First-principles data

Formula & Space group & Case & Method & Result & observed \\
\hline
Pd$_7$Pt$_3$Fe$_2$ & C2/m, No. 12 & under +1.8% shear between [010] and [100] & vdW-DF-cx & DOS within ~0.4 eV of E$_F$ 1.035 states/eV per atom; electron spin polarization in an energy window around E$_F$ -22.25 %; largest local spin magnetic moment μ$_{spin}$ 3.214 μ_B & - \\
C$_3$Br$_3$N$_3$ & C2/c, No. 15 & - & HSE06+D3(BJ) & V/N 19.0 Å^3/atom & - \\
CuAgAl2Te4 & P1 & +3% biaxial strain in the (001) plane & HSE06 & d$_{max}$ from Al to its first coordination shell 2.879 Å; ε$_{zz}$ (z normal to the (001) plane) -2.135 % & - \\
TiGe & Cmmm, No. 65 & - & PET-OMat-S (machine-learned potential) & formation energy -0.48 eV per atom & - \\
AuCuSr$_2$O$_4$ & C2/m, No. 12 & - & PBEsol & lowest optical-branch frequency at the BZ center (negative for an imaginary mode) 61.58 cm^-1 & - \\
CrMgRbF$_6$ & P312, No. 149 & - & PBEsol+DMFT & largest long-lived d-shell local moment in the paramagnetic state 2.931 μ_B; highest instantaneous on-site magnetic moment of the d electrons 3.013 μ_B & - \\
GaMnInCl$_6$ & P312, No. 149 & FM & r2SCANh & net spin moment 0.56 μB per atom & - \\
TaGe2 & I4/mmm & - & r²SCAN & ρ 11.22 g/cm³; ⟨d$_{NN}$⟩ 2.761 Å; cell length a 3.378 Å; cell parameter along the c axis 8.459 Å; shortest Ta nearest-neighbor distance 2.761 Å & TaGe2 (CrSi2 type, P6222): density 11.392 g/cm³ (X-ray density) \\
BiLuO$_4$ & P2$_1$/c, No. 14 & - & HSE06 & cell length a 7.704 Å; lattice parameter b 5.377 Å; cell parameter along the c axis 7.662 Å; ρ 9.448 g/cm³; ⟨d$_{NN}$⟩ 2.085 Å; angle between the a and c axes of the conventional cell 97.19 deg & - \\
Pd$_3$PtFe$_2$Re$_4$ & P4mm, No. 99 & - & vdW-DF-cx & net spin moment 0.35 μB per atom & - \\
YC$_2$ & C2/c, No. 15 & - & HSE06 & DOS within ~0.2 eV of E$_F$ 0.212 states/eV per atom & - \\
BiSnAu$_2$ & P-6m2, No. 187 & ordered, space group P-6m2, 50% unlike pairs & PBEsol & formation energy -0.12 eV per atom & - \\